Computed values

Within transition-state theory on r2SCAN+rVV10, the reaction O-H* + HfCpCl3 → O-Hf(C5H5)Cl2* + HCl (HfCpCl3 = trichloro(cyclopentadienyl)hafnium) at a full inhibitor layer of acetic acid (bound by AcOH + OH* → C2H3O2* + H2O; 3.4 per nm²) on amorphous SiO2 with 4.1 OH/nm² (at a gas pressure of 10 Pa, in a 1.45 nm² simulation cell) (remark: not checked against measurements; an unconfirmed saddle; one patch of a glass that a learned potential made; the separated products may be too high; the slab has a lower form; with estimated vibrations) is found to have a log10 of the net rate per site in s⁻¹, ignoring competing reactions (150 °C) of -9.5, a log10 of the net rate per site in s⁻¹, ignoring competing reactions (250 °C) of -8.1 and a log10 of the net rate per site in s⁻¹, ignoring competing reactions (350 °C) of -7.2.

The reaction Mo(C6H6)2 → Mo(C6H6)* + C6H6 at a full inhibitor layer of acetic acid (bound by AcOH + NH2* → C2H3O2* + NH3; 4.3 per nm²) on amorphous Si3N4 with 4.3 NH2 and 4.3 NH per nm² (1.16 nm² cell, gas at 10 Pa) was studied in transition-state theory on optB88-vdW//r2SCAN+rVV10 (remark: not checked against measurements; a structure isn't fully relaxed; from a constrained structure, not a true saddle; its edge-sharing tetrahedra may be unusually reactive; one patch of a glass that a learned potential made; the slab has a lower form; the true top may be higher; with estimated vibrations), where its log10 of the net rate per site in s⁻¹, ignoring competing reactions (150 °C) equals -9.6, its log10 of the net rate per site in s⁻¹, ignoring competing reactions (250 °C) equals -7.2 and its log10 of the net rate per site in s⁻¹, ignoring competing reactions (350 °C) equals -5.6.